Simulation summary

Formula & Symmetry & Case & Theory & Ionization energy [eV] \\
\hline
Sr2Al2SiO7 & P21 & (101) surface & r2SCAN & 5.3 \\
Li1 S4 Sc1 Zn2 & #164 & (0001) face & r2SCAN+rVV10 & 4.3 \\
ordered K0.25Na0.5Li0.25Ge0.5Si0.5 & #62 & (001) face & r2SCAN & 3.3 \\
B1 Fe2 Li1 O5 & #55 & (201) face & r2SCAN+U & 6.1 \\
ZnMn2(PO4)2·H2O & P21/c & (110) surface & r2SCAN+U & 6.5 \\
B4C & Cc & (010) surface & r2SCAN & 5.1 \\
As1 Rb3 S2 Se1 Te1 & #62 & (011) face & r2SCAN & 5.0 \\